DFT results

* CoNbF6 (space group P4_2/mcm, No. 132): PBE+U largest local spin magnetic moment μ_spin 2.750 μ_B
* MnSnTi2O6 (space group R3, No. 146): SCAN largest local spin magnetic moment μ_spin 4.499 μ_B
* lithium cobalt oxide (space group P4/mmm, No. 123): HSE06 largest local spin magnetic moment μ_spin 3.169 μ_B
* Ti2V8MnBi5 (space group I422, No. 97): PBE largest local spin magnetic moment μ_spin 1.170 μ_B
* NbMoO5 (space group Amm2, No. 38), biaxially strained by -1% in the (010) plane: PBEsol (remark: doubtful) largest local spin magnetic moment μ_spin 0.524 μ_B
* HfTi2VO8 (space group Pm, No. 6): PBEsol largest local spin magnetic moment μ_spin 0.732 μ_B
* CeAgCuGe2 (space group I-4m2, No. 119), biaxially strained by -1% in the (001) plane: PBEsol largest local spin magnetic moment μ_spin 0.718 μ_B
* Fe4SiO7 (space group P3, No. 143): PBE+U largest local spin magnetic moment μ_spin 4.240 μ_B
* Ba6MnCo3O12 (space group C2, No. 5): r2SCAN largest local spin magnetic moment μ_spin 3.230 μ_B
* Y3NiO6 (space group Cmc2_1, No. 36): r2SCAN largest local spin magnetic moment μ_spin 1.890 μ_B
* Na3CdNi2F9 (space group P4/mmm, No. 123): PBE+U largest local spin magnetic moment μ_spin 1.850 μ_B
* KMn4Fe3O12 (space group Im-3, No. 204): r2SCAN largest local spin magnetic moment μ_spin 4.050 μ_B